First-principles data

gaseous CuCp(OH), name: (cyclopentadienyl)(hydroxo)copper
functional: B2GP-PLYP-D3(BJ)//ωB97X-D3(BJ)
remark: not checked against measurements; the double hybrid and the other functionals disagree; an electronic state is unsure
anion vertical detachment energy (the anion is rearranged): 3.92 eV

Al3Ta in I4/mmm, antisite disorder, D022 structure, long-range order parameter 0.00, where 1 is ordered and 0 random
functional: PBEsol
remark: a cell changed shape, which a film might not allow
typical distance from Ta to the nearest Ta: 2.82 Å
typical distance from Ta to the nearest Al: 2.77 Å
typical distance from Al to the nearest Al: 2.77 Å